Computed values

[ωB97M-V//ωB97X-D3(BJ)] gaseous PFCl, name: chlorofluorophosphorus: phosphorus 3p content of the orbital containing the added electron in the relaxed negative ion = 85 %, chlorine 3p content of the orbital containing the added electron in the relaxed negative ion = 7 %, fluorine 2p content of the orbital containing the added electron in the relaxed negative ion = 6 %, √⟨r²⟩ of the excess-electron orbital at the anion's equilibrium structure = 1.7 Å
[ωB97M-V//ωB97X-D3(BJ)] gaseous Cu(acac)(PF3), name: (acetylacetonato)(trifluorophosphine)copper: phosphorus 3p content of the orbital containing the added electron in the relaxed negative ion = 62 %, fluorine 2p content of the orbital containing the added electron in the relaxed negative ion = 21 %, copper 3d content of the orbital containing the added electron in the relaxed negative ion = 6 %, excess-electron MO fraction outside the free atoms' occupied AO shells (optimized anion) = 5 %, √⟨r²⟩ of the excess-electron orbital at the anion's equilibrium structure = 1.7 Å
[ωB97M-V//ωB97X-D3(BJ)] gaseous Pd(PF3)2, name: bis(trifluorophosphine)palladium: phosphorus 3p content of the orbital containing the added electron in the relaxed negative ion = 48 %, palladium 5s content of the orbital containing the added electron in the relaxed negative ion = 10 %, fluorine 2p content of the orbital containing the added electron in the relaxed negative ion = 8 %, excess-electron MO fraction outside the free atoms' occupied AO shells (optimized anion) = 30 %, √⟨r²⟩ of the excess-electron orbital at the anion's equilibrium structure = 2.5 Å